Simulation summary

r2SCAN+rVV10//rev-vdW-DF2 run on reaction Ir(C2H4)2(acac)* → Ir(C2H4)(acac)* + C2H4* on Ir(111) precovered with 5.6 NH per nm², 1.61 nm² cell, acac: acetylacetonate (remark: the same calculation in rev-vdW-DF2 missed its lab check on clean surfaces' barriers; the layer has a lower arrangement that the search missed; the layer rearranges into a higher form than its reference, and a lower one may exist; the search may have missed a lower arrangement of the layer) finished: activation barrier from the adsorbed reactant = 1.17 eV
rev-vdW-DF2 run on formation of 2 CH2* from C2H4* on the Si termination of HfSi(210) (cell axes ordered b < c < a) (remark: this method missed its lab check) finished: activation barrier from the adsorbed reactant = 1.24 eV, energy of the transition state relative to the gas-phase reactant = 0.41 eV
optB88-vdW//rev-vdW-DF2 run on reaction Al(N(CH3)2)(iPr-amd)* → Al(iPr-amd)* + N(CH3)2* on Al-terminated Ni2Al3(10-11), iPr-amd: N,N'-diisopropylacetamidinate (remark: the same calculation in rev-vdW-DF2 missed its lab check) finished: activation barrier from the adsorbed reactant = 0.74 eV
rev-vdW-DF2 run on AlH(CH3)2* → Al(CH3)2* + H* step on Al-terminated Al3Ta(110) at a CH3O precoverage of 8.6 nm⁻², slab area 1.4 × 10⁻¹⁴ cm² per cell (remark: this method missed its lab check on clean surfaces' barriers; the surface itself rearranges; the layer rearranges into a higher form than its reference, and a lower one may exist; an adsorbed state may be short-lived; the layer has a lower arrangement that the search missed; the barrier may be too low, as DFT didn't follow the whole path) finished: activation barrier from the adsorbed reactant = 0.55 eV
r2SCAN+rVV10//rev-vdW-DF2 run on CHOH(ads) → COH(ads) + H(ads) on Al-terminated D023-ZrAl3(110) (remark: the same calculation in rev-vdW-DF2 missed its lab check) finished: activation barrier from the adsorbed reactant = 1.15 eV
RPBE//rev-vdW-DF2 run on the reaction CH3OH* → CH2OH* + H* on Mo(321) precovered with 1.2 C6H6 per nm², 1.67 nm² cell finished: activation barrier from the adsorbed reactant = 0.84 eV, reverse activation barrier from the separately adsorbed products = 1.34 eV
optB88-vdW//rev-vdW-DF2 run on reaction Ru(tmm)(CO)3* → Ru(CO)3* + tmm* on Al-terminated RuAl(100) precovered with 5.0 C2H5 per nm², 1.61 nm² cell, tmm: trimethylenemethane (remark: the same calculation in rev-vdW-DF2 missed its lab check on clean surfaces' barriers; DFT didn't follow the whole path) finished: activation barrier from the adsorbed reactant = 1.66 eV, energy of the transition state relative to the gas-phase reactant = 1.13 eV
optB88-vdW//rev-vdW-DF2 run on elementary step CH3* → CH2* + H* at the Si/Ti-terminated (0001) surface of Ti5Si3 (remark: the same calculation in rev-vdW-DF2 missed its lab check; the program warned about an electronic state) finished: activation barrier from the adsorbed reactant = 1.14 eV
rev-vdW-DF2 run on bond-breaking step HCOOH* → HCOO* + hydrogen adatom on ruthenium (0001) with a preadsorbed CO density of 5.9 nm⁻², slab area 1.02 × 10⁻¹⁴ cm² per cell (remark: this method missed its lab check on clean surfaces' barriers) finished: activation barrier from the adsorbed reactant = 0.45 eV, reverse activation barrier from the separately adsorbed products = 1.36 eV, energy of the transition state less that on the clean surface, both relative to the gas = -0.07 eV
optB88-vdW//rev-vdW-DF2 run on reaction Ni(CH2CHCH2)(Cp)* → Ni(CH2CHCH2)* + (Cp)* on Al/Ni-terminated NiAl(110) precovered with 10.7 H per nm², slab area 0.94 × 10⁻¹⁴ cm² per cell (remark: the same calculation in rev-vdW-DF2 missed its lab check on clean surfaces' barriers; a lower path may have been missed; DFT didn't follow the whole path) finished: activation barrier from the adsorbed reactant = 0.82 eV, energy of the transition state relative to the gas-phase reactant = 0.15 eV
optB88-vdW//rev-vdW-DF2 run on the reaction CoCp(CO)2* → CoCp(CO)* + CO* on Si-terminated CoSi2(111) precovered with 6.1 I per nm², 1.49 nm² cell (remark: the same calculation in rev-vdW-DF2 missed its lab check on clean surfaces' barriers; the layer rearranges into a higher form than its reference, and a lower one may exist; the search may have missed a lower arrangement of the layer) finished: activation barrier from the adsorbed reactant = 1.75 eV, energy of the transition state relative to the gas-phase reactant = 1.08 eV
r2SCAN+rVV10//rev-vdW-DF2 run on Mo(CO)6(ads) → Mo(CO)5(ads) + CO(ads) on Mo/Si-terminated t-MoSi2(110) (remark: the same calculation in rev-vdW-DF2 missed its lab check; DFT didn't follow the whole path; the saddle is mainly another motion than the bond's breaking) finished: activation barrier from the adsorbed reactant = 0.36 eV, energy of the transition state relative to the gas-phase reactant = -0.90 eV
rev-vdW-DF2 run on the reaction Al(CH3CH(CH2)CH3)2(dmap)* → Al(CH3CH(CH2)CH3)2* + dmap* on Al/Cu-terminated θ-CuAl2(101), dmap: 1-dimethylamino-2-propoxide (remark: this method missed its lab check; the surface itself rearranges; DFT didn't follow the whole path) finished: activation barrier from the adsorbed reactant = 1.10 eV, energy of the transition state relative to the gas-phase reactant = -0.59 eV
optB88-vdW//rev-vdW-DF2 run on the reaction Rh(acac)(cod)* → Rh(cyclo[CH2CH2CHCHCH2CHCHCH])(acac)* + H* on Rh(111) precovered with 5.1 O per nm², 1.57 nm² cell, acac: acetylacetonate, cod: 1,5-cyclooctadiene (remark: the same calculation in rev-vdW-DF2 missed its lab check on clean surfaces' barriers) finished: activation barrier from the adsorbed reactant = 1.10 eV, energy of the transition state less that on the clean surface, both relative to the gas = 0.95 eV
RPBE//rev-vdW-DF2 run on reaction Ti(N(CH3)2)3(Cp)* → Ti(N(CH3)2)2(Cp)* + N(CH3)2* on Si-terminated C54-TiSi2(111) precovered with 8.8 Si per nm², slab area 1.82 × 10⁻¹⁴ cm² per cell (remark: the surface itself rearranges; the search may have missed a lower arrangement of the layer; the reactant is unbound in this method, so this means little) finished: activation barrier from the adsorbed reactant = 0.65 eV
optB88-vdW//rev-vdW-DF2 run on surface reaction SiHCl3* → SiCl3* + H* over NiSi(111) (Ni/Si termination) at an iPr-dad coverage of 0.6 per nm², 1.54 nm² cell, iPr-dad: 1,4-diisopropyl-1,4-diazabutadiene (remark: the same calculation in rev-vdW-DF2 missed its lab check on clean surfaces' barriers) finished: activation barrier from the adsorbed reactant = 0.32 eV, energy of the transition state relative to the gas-phase reactant = -0.32 eV